When vacancy-compensated In-doped Pca2₁ HfO₂, In on 6.25% of cation sites and vacancies on 1.56% of O sites (biaxially strained (0%) (001) film, one Hf₃₀In₂O₆₃ special quasi-random supercell, monodomain state, direction 1 the long axis and direction 3 the polar axis, with P measured from fluorite) is calculated with DFT-LDA (remark: not checked against measurements), the d33,eff of a clamped film along the film normal is -3.13 pm/V.
We ran RPBE-D3//r²SCAN+rVV10 on BCl₃ on H-terminated Si(111), all top-layer Si dangling bonds capped by H (molecular adsorbate, areal density 0.87 nm⁻²) (remark: not checked against measurements) and found that its electronic adsorption energy ΔE_ads, exothermic negative is -0.25 eV.
When C on O's site next to a vacancy of O in β-Ga2O3 (C2/m) (charge +1, spin 1/2, on the O site with 3 Ga at a mean 1.91 Å and the O site with 4 Ga at a mean 2.01 Å, about Cs symmetry, nucleus: O with 3 Ga at 1.82 to 1.96 Å, 2.82 Å from the atom with the most spin, mean of 2 alike) is calculated with HSE06 hybrid DFT (remark: this charge is never the stable one), the ¹⁷O isotropic hyperfine coupling constant is -26.3 MHz, the oxygen-17 anisotropic hyperfine constant b, defined by A∥ = a + 2b is -3.85 MHz, the CQ(¹⁷O) is 6.55 MHz, the asymmetry of the EFG tensor is 0.18, the Voronoi atomic spin population ρ is 0.026 electrons and the Ns↑ − Ns↓ in the atom's PAW sphere is 0.003 electrons.
When a Zn atom (bonded to 4 O at 1.91 to 2.14 Å) in a-InGaZnO₄ (cooling rate 3 K/ps) (non-defective cell, melt-quench realization 7) is calculated with r²SCAN with semicore states (remark: such values missed their lab check; a learned potential made the glass), the QCC C_Q for Zn-67 is -21.5 MHz.
We ran r²SCAN+rVV10 on monolayer MoTe₂ with an adsorbed Cu_3 cluster (minimum-energy piled-up or vertical arrangement) and found that its minimum Cu-Cu interatomic distance in the cluster is 2.29 angstrom, its min. distance to a surface tellurium atom is 2.49 angstrom, its total Bader charge of the cluster is 0.18 e, its net Hirshfeld spin moment of the cluster is 0.1 Bohr magnetons and its adhesion energy of the cluster to the support, without cluster relaxation energy (positive = attractive) is 2.76 eV.
When a Zn atom (bonded to 4 O; 3.51 Å from the defect) at interstitial H (charge +1; as a hydroxyl; nearest metals Ga at 2.5 Å, Ga at 2.6 Å, In at 2.9 Å, In at 3.3 Å and Zn at 3.5 Å) in amorphous oxide with a metal composition of In:Ga:Zn = 1:3:2 is calculated with LAK on r²SCAN geometries (remark: such values missed their lab check; a learned potential made the glass), the QCC C_Q for Zn-67 is 35.0 MHz.
We ran r²SCAN+rVV10 on the band of the bend of NH bonded to two Si (mixed with the antisymmetric Si-N stretch of NH bonded to two Si; the higher in wavenumber of 2 such; 9 modes per cell) on β-Si₃N₄(0001) functionalized with OH at 6.0/nm² and NH at 6.0/nm² (cell area 1.5 nm²) (remark: not checked against measurements) and found that its integrated IR absorption intensity per cell, polarised along the surface normal is 230 km/mol.
When the surface reaction SiF₃I* → SiF₂I* + F* on the Si-terminated PtSi(011) surface (axes b < a < c) is calculated with rev-vdW-DF2 (remark: further bonds break past the saddle), the TS Si···F distance (bond cleavage) is 1.79 angstrom, the ν_imag of the transition state (magnitude, slab frozen) is 115 cm-1, the net atomic Bader charges summed over the adsorbate in the transition state is -0.46 e and the E_ZPE(TS) − E_ZPE(IS) is -0.06 eV.
We ran HSE06 hybrid DFT on Ge on Si's site next to interstitial O in α-quartz SiO2 (P3221) (charge +1, spin 1/2, about C1 symmetry, nucleus: O with 1 Si at 1.64 Å and 1 Ge at 1.70 Å, 2.63 Å from the atom with the most spin) and found that its ¹⁷O isotropic hyperfine coupling constant is -7.20 MHz, its oxygen-17 anisotropic hyperfine constant b, defined by A∥ = a + 2b is -4.66 MHz, its CQ(¹⁷O) is -7.23 MHz, its asymmetry of the EFG tensor is 0.26, its Voronoi atomic spin population ρ is 0.023 electrons and its Ns↑ − Ns↓ in the atom's PAW sphere is 0.001 electrons.
We ran ωB97X-D3(BJ) on the gas-phase oxidative addition CoCp(CO) + CH3OH → CoH(CH3O)Cp(CO) and found that its transition-state entropy relative to the separated reactants at 298 K and 1 bar for the triplet pathway is -153.8 J/(mol K) and its zero-point correction to the triplet barrier height measured from the separated reactants is -11.4 kJ mol⁻¹.
When orthorhombic ZrSi₂ (Cmcm, No. 63) is calculated with PBEsol + defect scattering theory (remark: not checked against measurements; may not be converged with the cell's size), the ρ0 per at.% excess Zr (dilute limit, Si vacancy, Wyckoff position 4c, nearest neighbour Si at 2.39 Å) is 94.8 μΩ cm.
We ran ωB97M-V//ωB97X-D3(BJ) on gaseous Mo(allyl)2⁻ (anion of: bis(allyl)molybdenum) (remark: a ground state's spin is unsure) and found that its spin multiplicity of the ground state is 4.
When wurtzite GaN alloyed with Y at 16.7% of the cation sites (film orientation (0001), -2% biaxial strain, Ga₄₀Y₈N₄₈ simulation cell, one quasi-random structure) is calculated with r2SCAN meta-GGA (remark: not checked against measurements), the ε11^S (static, ⊥ c) is 10.34 and the static dielectric constant along c at fixed strain is 12.03.
When fluorine at the oxygen position complexed with silicon at the hafnium position in monoclinic HfO₂ (minimum-energy configuration at every charge state) is calculated with r2SCAN meta-GGA (remark: not checked against measurements), the lowest principal value of the defect elastic dipole, q = +1, Fermi energy at the valence-band maximum (expansion positive) is -10.9 eV, the P2 (principal elastic dipole components ordered P1 ≤ P2 ≤ P3, positive = expansive), q = +1, EF = E_VBM is -9.3 eV and the P1 in the +1 charge state for EF = Ev (elastic dipole principal values ordered P1 ≥ P2 ≥ P3, positive for dilatation of the crystal) is 5.0 eV.
When the dissociation of adsorbed CH₃OH into adsorbed CH₂OH and H on Ru(0001) at an EtCp precoverage of 1.9 nm⁻² (surface cell area 1.59 nm²) is calculated with optB88-vdW//rev-vdW-DF2 (remark: not checked against measurements), the ΔE of reaction with adsorbates at infinite separation is -0.11 eV.
When a Hf atom (bonded to 4 Cl, and to 3 O of the surface) of intact adsorbed HfCl4 on hydroxylated alpha-phase Al₂O₃ (0001) with 15.3 × 10¹⁴ bridging OH groups per cm² (adsorbate coverage of 0.73 per nm²) is calculated with r²SCAN ΔSCF on r²SCAN+rVV10 geometries (remark: not checked against measurements; less sure for a transition metal in a compound), the shift in Hf 4f7/2 core ionisation energy relative to hafnium attached to 4 Cl in HfCl₄ gas is -2.92 eV, the initial-state component of the Hf 4f7/2 binding energy shift with respect to Hf coordinated by 4 Cl atoms in gaseous HfCl₄ is -1.87 eV and the final-state term of ΔBE(Hf 4f7/2) vs. gas-phase HfCl₄ (reference Hf bonded to 4 Cl) is -1.05 eV.